NbMoPt6 (P-6m2) (+2% uniaxial strain along [0001]) was studied in r2SCAN, where its average strain perpendicular to the loading direction equals -0.536 %.
Within PBE, ordered Ga0.75Al0.25N (P3m1) (-1% uniaxial strain parallel to [0001]) is found to have an average strain perpendicular to the loading direction of 0.189 %.
Co2Ni3Si10 (R-3m) (+1% uniaxial strain parallel to [0001]) was studied in PBEsol, where its average strain perpendicular to the loading direction equals -0.239 %.
CrFeB2 (I41md) (+1% uniaxial strain along [110]) was studied in PBE, where its average strain perpendicular to the loading direction equals -0.187 %.
ScLaBiFeO6 (R3) (+1.5% uniaxial strain parallel to [0001]) was studied in r2SCAN (remark: not the ground state), where its average strain perpendicular to the loading direction equals -0.253 %.
Within PBEsol, ordered In0.5Al0.5P (P-4m2) (-1% uniaxial strain parallel to [001]) is found to have an average strain perpendicular to the loading direction of 0.351 %.
Zn2STe (R3m) (+2.25% uniaxial strain along [0001]) was studied in PBE, where its average strain perpendicular to the loading direction equals -0.514 %.
Within PBE, ordered Hf0.4Zr0.6O2 (R-3m) (-1% uniaxial strain parallel to [0001]) is found to have an average strain perpendicular to the loading direction of 0.384 %.